First-principles data

## H/Ge(001)-(2×1), H-covered everywhere but the reaction site, reaction I* + H* → HI(g) (recombinative desorption) at the two atoms of one dimer (Ge-I and Ge-H), 2.56 nm² cell
HSE06-D3(BJ)//r2SCAN+rVV10 results
remark: not checked against measurements
overall reaction energy, products separated: 2.51 eV

## an extra K atom in amorphous TaC, relaxed from the largest voids, mean over sites
RPBE on r2SCAN geometries results
remark: the same calculation in r2SCAN missed its lab check; a learned potential made the glass; an estimate, as the glass settled further at some sites; the glass settled further at some sites; other atoms move most in some hops; single hops understate the barrier to diffusion
solution energy at the saddle point of the lowest-barrier hop, relative to bulk K: 4.69 eV

## amorphous In-Zn oxide (In:Zn = 2:1), O atom (bonded to 2 In and 2 Zn; 2.97 Å from the defect) at an O vacancy holding two H (charge 0; as two H on metals; the missing O was bonded to 1 In and 2 Zn; nearest metals Zn at 2.0 Å, In at 2.1 Å, Zn at 2.3 Å, In at 3.4 Å and In at 3.4 Å)
r²SCAN results
remark: such values missed their lab check; a learned potential made the glass
electric quadrupole coupling constant C_Q of the O-17 nucleus: 3.75 MHz
quadrupole asymmetry parameter η: 0.64

## amorphous In-Ga oxide (In:Ga = 1:2), O atom (neighbours Ga at 1.81 Å (which has 4 O), Ga at 1.83 Å (4 O), In at 2.21 Å (5 O)), defect-free, quenched sample 3, 1 eV broadening, energy scale calibrated to ZnO's measured peak
r2SCAN with half a core hole results
remark: such values missed their lab check; a learned potential made the glass
O K-edge absorption threshold (taken at a cross-section of 0.25 Mb): 532.93 eV
center of mass of the O K-edge XAS spectrum between 528 and 548 eV: 539.06 eV
energy position of peak 1 of 3 in the O K-edge X-ray absorption near-edge structure: 535.5 eV
O K-edge photoabsorption peak location (no. 2 of 3): 539.4 eV
photon energy at the 3rd of 3 O K-edge absorption maxima: 547.2 eV

## a-SiCN:H with 21 at.% H (modeled as Si₄₆N₃₂C₂₆H₂₈), reaction Si-H + HBr → Si-Br + H2 of one molecule with one Si-H bond, at one 1.49 Å bond picked as typical, with the attacked Si bonded to 1 H, 1 N and 2 C, and the leaving H to 1 Si
rev-vdW-DF2 on r2SCAN+rVV10 geometries results
remark: barely checked against measurements; the glass is a bond-switching model; this glass's gap and easiest reactions may be those of defects; probably about 0.2 eV too low, to judge by coupled cluster on molecules
E_TS (vs. free gas + empty glass): 1.74 eV
E_a (from the molecule's lowest state next to the bond): 0.38 eV

## R3m InGaZnO₄ with 11.1% of the Zn atoms replaced by Mn (1.4×10²¹ cm⁻³), crystal with Ga and Zn in separate layers, periodic array of neutral dopants, at the undoped r2SCAN lattice, no spin-orbit coupling
LAK on r2SCAN geometries results
remark: not checked against measurements; one dopant per cell can't show mixed charge states
number of free carriers per dopant atom in the host bands: 0.00

## the reactant complex of the gas-phase protolysis W(NH2)F5 + NH3 → W(NH2)2F4 + HF, singlet
PBE0-D3(BJ)//ωB97X-D3(BJ) results
remark: not checked against measurements
ΔH(298 K) relative to separated reactants: -59.3 kJ/mol

## hafnium zirconate (space group Pc), Au incorporated on the Hf sublattice, net spin 1 μB at charge -2 and 0 μB at charge -3
HISS results
remark: it has rearranged away from the named sites
configuration-coordinate difference ΔQ between the q = -2 and q = -3 equilibrium geometries: 12.15 amu^½ Å
max. atomic displacement, -2/-3: 0.80 Å

## bare Si(111) reconstructed 2×2 with adatoms and rest atoms, C atom (in CH3; bonded to 3 H, and to Si of the surface; one of 2 alike) of reacted InMe3 (split into CH3In (on Si) and 2 × CH3 (on Si)), coverage 0.65 per nm²
r2SCAN on r2SCAN+rVV10 geometries results
remark: the real surface's full reconstruction is left out; other products may be lower
ground-state Bader charge of C: -0.76 e
Bader charge on C in the core-hole state, including the charge of the hole: -1.39 e
number of electrons gained by the adsorbate on core-hole formation from Bader analysis, which overestimates the charge transfer: 0.27
max–min spread in initial-state C 1s chemical shifts among like atoms: 0.18 eV

## CH₃CHC on the (100) surface of rhodium
rev-vdW-DF2 results
sum of net atomic Bader charges over the adsorbate: -0.35 e
ΔΦ upon adsorption (1 adsorbate per 1.16 nm²): -0.41 eV
top harmonic vibrational frequency of the adsorbed species: 2999 cm⁻¹

## a-As₂Se₃, reaction As-Se + H2 → As-H + H-Se of one molecule with one As-Se bond, mean over 3 typical bonds
PBE0-D3(BJ) on r2SCAN+rVV10 geometries results
remark: the same calculation in r2SCAN+rVV10 missed its lab check on reaction energies; a learned potential made the glass; many such bonds gave no path; at some sites the attacked bond doesn't fully break
product-state energy with the free molecule plus empty glass as the zero of energy (negative = more stable): 0.50 eV

## amorphous InGaZnO4 of low density (5.24 g/cm³), O atom (neighbours Ga at 1.78 Å (which has 4 O), Ga at 1.89 Å (4 O), Zn at 1.93 Å (4 O); 3.51 Å from the defect) at an O vacancy with one H 4.2 Å away (charge -1; as H on metal; the missing O was bonded to 2 In and 1 Zn; the metals nearest to the vacant site are In at 1.6 Å, In at 1.8 Å, Zn at 2.2 Å, Zn at 2.6 Å and In at 3.4 Å)
HSE06 ΔSCF on r2SCAN geometries results
remark: not checked against measurements; a learned potential made the glass; metals trap two of the electrons, and in HSE06 such forms are almost never as stable as charge +1; without the cell's charged background, about 0.2 eV higher per unit of positive charge
O 1s core-level shift (CLS) from the mean O binding energy in the pristine film: -0.10 eV

## quartz (silicon(IV) oxide) (space group P3₂21), complex of F at an interstitial site and S incorporated on the O sublattice, in its lowest form at each charge
HSE06 results
remark: not checked against measurements
acceptor ionization energy (0/-): 3.70 eV
pressure coefficient of the (0/-1) charge transition level with respect to the valence band edge: 11 meV/GPa
linear pressure coefficient of E_CBM − ε(0/-1): 94 meV/GPa

## TiAlN₂ (space group I4₁/amd), B at an interstitial site, most stable site, B next to 3 N and 1 Al
r²SCAN results
B Bader charge: 1.40 e
Bader atomic volume of boron: 3.1 Å^3

## a-In-Zn-O (cation ratio In:Zn = 1:2), O atom (neighbours Zn at 1.97 Å (which has 4 O), Zn at 2.05 Å (4 O), Zn at 2.07 Å (5 O), In at 2.10 Å (6 O)), defect-free, quenched sample 5
HSE06 ΔSCF on r2SCAN geometries results
remark: not checked against measurements; a learned potential made the glass
O 1s core-level shift (CLS) from the mean O binding energy in the pristine film: -0.30 eV

## reaction SiH3CH3* → CH3* + SiH3* on Si-terminated IrSi(011) (axes b < a < c) precovered with 2.5 CH2CHCH2 per nm², 1.57 nm² cell
harmonic transition-state theory on RPBE//rev-vdW-DF2 results
remark: the layer rearranges into a higher form than its reference, and a lower one may exist
log10 k_b (s⁻¹ per site, unit coverages) at 300 °C: -14.9